First-principles data

1. As4S3Se3 (Cm), sheet, 2 layers: PBE+D3(BJ) (remark: doubtful) electron affinity χ 4.4 eV
2. elemental iron, film with its surfaces parallel to the (001) planes, ~13 Å thick, outermost Fe replaced by Ta: PBE density of states within about 0.2 eV of the Fermi energy 1.030 states/eV per atom, spin polarization around the Fermi energy 17.43 %, maximum local spin moment 2.343 μ_B
3. silver subfluoride (Ag₂F), (10-10) surface, 7.6 Å slab: PBEsol average nearest-neighbor distance ⟨dNN⟩ 2.349 Å, film thickness (nucleus to nucleus) 6.311 Å, shortest nearest-neighbor distance 2.333 Å
4. TiN (I4/mmm), neutral Ti vacancy, under +3.6% of biaxial strain in the (001) plane, 32-atom cell: PBE density of states within about 0.4 eV of the Fermi energy 0.453 states/eV per atom
5. NbO₁₀Ta₂V (Pm, #6), N incorporated on the O sublattice (site 2 of 10), 10% N-doped: r2SCAN cell parameter a 3.898 Å, unit-cell parameter b 3.818 Å, unit cell dimension c 12.79 Å, avg. dopant–NN distance (2 neighbors) 2.011 Å, lattice volume change on a per-atom basis 1.104 %
6. Ba₂O₆SnTi (Fm-3m, #225): LDA cell parameter a 8.049 Å, density 6.843 g/cm^3, average nearest-neighbor distance ⟨dNN⟩ 2.148 Å, average distance between Ba and its 12 nearest neighbours 2.846 Å
7. yttrium monoselenide (I4/mmm, #139), neutral vacant Se site, (001)-oriented, in-plane biaxial strain of -2%, supercell size 32 atoms: PBEsol average displacement of first-nearest-neighbor atoms away from the defect site -0.043 Å, largest host-atom relaxation distance 0.066 Å
8. CGe₃Si₄ (P-43m, #215): PBE density of states within about 0.4 eV of the Fermi energy 0.098 states/eV per atom